First-principles data

According to r2SCAN, the Sn_Pt defect in antiperovskite Cr3PtN (with 14.3% tin) (remark: doubtful: the cells may be in different spin or electronic states, so their differences needn't come from the stated change) has a total magnetic moment per cell of 41.69 μ_B.

At the PET-MAD-S 1.6 (machine-learned potential) level, the Sn_Ga defect in GaAl5 [P-6m2, #187] (on 1 of 4 sublattice sites) shows a ΔE_sub of 0.72 eV.

According to r2SCAN, a film with its surfaces parallel to the (11-20) planes of TiMoC (ca. 8 Å thick) has a mean density of states in a window of roughly ±0.2 eV centred on E_F of 0.739 states/eV per atom.

When undoped Mg3V2O8 (Cmce) is measured, the optical gap is 3.85 eV (fundamental absorption boundary, optical absorption). At the HSE06 level, the Ti_V defect in Mg3V2O8 [R-3m, #166] (on 1 of 4 sublattice sites) shows a calculated width of the largest electronic gap close to E_F of 3.602 eV, a calculated gap between the highest occupied and lowest unoccupied levels of 0.306 eV, a total magnetic moment per cell of 1 μ_B and a maximum spin magnetic moment on a single atom of 0.223 μ_B.

At the r2SCAN+SOC level, V3W5 [Im-3m] shows a mean density of states in a window of roughly ±0.4 eV centred on E_F of 0.626 states/eV per atom.

At the r2SCAN level, the ordered Rb0.5K0.5CdAs(11-20) surface [P-3m1, #164] (film 9.0 angstroms in thickness) shows an E_vac − E_VBM of 3.87 eV.

According to BLYP+SOC, Tl2RuCl2Br4 [C2/m, #12] has a mean density of states in a window of roughly ±0.2 eV centred on E_F of 0.546 states/eV per atom, a maximum spin magnetic moment on a single atom of 1.338 μ_B and a max. abs. orbital moment on a single atom of 0.179 μ_B.

At the r2SCAN level, the As_Se defect (next to 3 Ag, 1 Bi and 2 Sb) in Ag2BiSbSe4 [Imma, #74] (on 1 of 16 sublattice sites) shows a lattice parameter a of 8.178 Å, a b-axis length of 8.240 Å, a unit-cell edge length c of 11.51 Å, a mean distance between the dopant and its 6 nearest neighbours of 2.844 Å and an atomic volume change ΔΩ/Ω_0 of -0.706 %.

According to r2SCAN+rVV10, the Pd_Co defect in L12 CoPt3 (on 1 of 8 sublattice sites) has a ΔE_sub of 0.31 eV.

At the r2SCAN level, the Ta_Ru defect in Ru2B3 [P63/mmc, #194] (on 1 of 16 sublattice sites) shows a lattice parameter a of 2.906 Å, a unit-cell edge length c of 12.92 Å, a mean distance between the dopant and its 7 nearest neighbours of 2.259 Å and an atomic volume change ΔΩ/Ω_0 of 0.966 %.

According to r2SCAN, Cu substituting for Ga in Co3GaAl2 [P4/mmm] (1 in 4) has a ΔE_sub of 0.86 eV.

According to AM05, the Sb_Te defect (next to 1 Ag and 2 In) in AgIn5Te8 [P-42m, #111] (on 1 of 16 sublattice sites) (remark: doubtful: it includes the strain energy of another functional's geometry) has a ΔE_sub of 1.01 eV.

At the HSE06 level, Zn2GeSiAs4 [I-4] shows a calculated band gap E_g of 1.45 eV.

According to r2SCAN, the RhNiSi4(11-20) surface [R-3m, #166] (film 7.8 angstroms in thickness) has a mean density of states in a window of roughly ±0.2 eV centred on E_F of 0.351 states/eV per atom.

According to PBEsol, YTaN2O [Pmc21, #26] has a cell volume per atom of 12.8 Å³ per atom.

According to HSE06, the Zr4GeC2S(11-20) surface [P-6m2, #187] (film 6.7 angstroms in thickness) (remark: doubtful: it includes the strain energy of another functional's geometry) has an E_surf of 2.23 J/m^2.

According to AM05, auricupride (AuCu3) has a mean density of states in a window of roughly ±0.4 eV centred on E_F of 0.283 states/eV per atom.

At the PET-MAD-S 1.6 (machine-learned potential) level, Ga2SeSTe [Cc, #9] shows an incompressibility of 30 GPa.

At the PBEsol level, Sb substituting for Si in NiSi [Pmmn] (1 in 16) shows a ΔE_sub of 2.29 eV.

At the TM level, θ-TaN [P-6m2, #187] shows a mean density of states in a window of roughly ±0.4 eV centred on E_F of 0.049 states/eV per atom.

At the PBEsol level, a (100) film of MgAg2Cu (about 10 Å thick ({110} on the underlying tetragonal axes)) shows a lattice parameter a of 4.016 Å, a b-axis length of 7.747 Å, a ⟨d_NN⟩ of 2.730 Å and a thickness between the outermost atoms of 8.241 Å.

According to PBEsol, the (100) surface of Zn5S3Se2 [Imm2] (5.8 Å film) has an E_surf of 0.51 J/m^2.

According to r2SCAN, In5GaN6 [Cm, #8] has an E_form of -0.16 eV/atom.

According to HSE06, a film with its surfaces parallel to the (110) planes of Zr3Fe2Rh (slab thickness ca. 9 Å, Miller indices {110} in the underlying cubic lattice, Ni substitution at the outermost Fe positions) has a mean density of states in a window of roughly ±0.2 eV centred on E_F of 0.429 states/eV per atom, an electron spin polarization in an energy window around E_F of 15.78 % and a maximum spin magnetic moment on a single atom of 2.139 μ_B.

At the HSE12s level, Mg6YAg4 [P-6m2, #187] shows a mean density of states in a window of roughly ±0.4 eV centred on E_F of 0.384 states/eV per atom.

At the HSE06 level, the (001) surface of Sc3InN4 [Pmmn] (12.7 Å film) shows a calculated band gap E_g of 0.73 eV.

At the r2SCAN+D4 level, the N_O defect in BaP2O4H4 [Ccce, #68] (on 1 of 16 sublattice sites) (remark: doubtful: it includes the strain energy of another functional's geometry) shows a ΔE_sub of 5.29 eV.

According to PBEsol, a 2D form of ordered Sb2S0.5Te2.5 [Cm, #8] (number of layers: 1) (remark: doubtful) has an EA of 4.29 eV.

At the PBEsol level, the Cu_Fe defect in BaFeAl3 [Pm-3m, #221] (on 1 of 7 sublattice sites) shows a ΔE_sub of 1.32 eV.

According to BEEF-vdW, the Bi_Te defect (next to 4 Zn) in ordered Mg0.25Cd0.25Zn0.5Te [P3m1, #156] (on 1 of 16 sublattice sites) (remark: doubtful: the moment doesn't fit the electron count, so bands are partly filled on this k-mesh) has a total magnetic moment per cell of 0.556 μ_B and a maximum spin magnetic moment on a single atom of 0.138 μ_B.

According to r2SCAN+D3(BJ)-ATM+SOC, CsI2 [C2/m, #12] has a cell volume per atom of 56.4 Å³ per atom.

According to HSE06, a neutral Ag vacancy (6-fold site) in CsAgCl3 [I4/mmm] (40-atom cell, from the pure elements) (remark: doubtful: it includes the strain energy of another functional's geometry) has a formation enthalpy of 1.77 eV.